r2SCAN run on La-Mg-Au-Zn compound LaMgAu4Zn2 (No. 166) finished: real part of the dielectric constant at a wavelength of 633 nm = -12, dielectric loss factor ε″ at 633 nm wavelength = 16